Fe2IrNiPt (Imm2) by r2SCAN => E_form -0.17 eV atom⁻¹
MgNb2S6Ti (Cm) by r2SCAN => E_form -1.43 eV atom⁻¹
AgBa2Bi (Fm-3m) by r2SCAN => E_form -0.79 eV atom⁻¹
CuLiSi (Fmmm) by r2SCAN => E_form -0.19 eV atom⁻¹
manganese metagermanate (Pmma) by r2SCAN+U => E_form -1.93 eV atom⁻¹
α-TiNBr (Pmmn) by r2SCAN+rVV10 => E_form -1.64 eV atom⁻¹
Ge3W5 (I4/mcm) by PBE => E_form 0.20 eV atom⁻¹
LiNbTa (Cmme) by r2SCAN => E_form 0.04 eV atom⁻¹
Na3FeO2 (P42/mnm) by r2SCAN => E_form -1.25 eV atom⁻¹
I6Pb2Pt (P2_1/c) by r2SCAN+rVV10 => E_form -0.49 eV atom⁻¹
BeCdO4Si (I-4) by r2SCAN => E_form -2.50 eV atom⁻¹
Cs2HfO12W3 (R-3m) by r2SCAN => E_form -2.64 eV atom⁻¹
F12Mn5 (R-3) by r2SCAN+U => E_form -2.84 eV atom⁻¹
BaHg4La (P6/mmm) by r2SCAN => E_form -0.60 eV atom⁻¹
FeMgO4V (Imma) by r2SCAN+U => E_form -2.41 eV atom⁻¹
NdSmO3 (Cmc21) by r2SCAN => E_form -3.65 eV atom⁻¹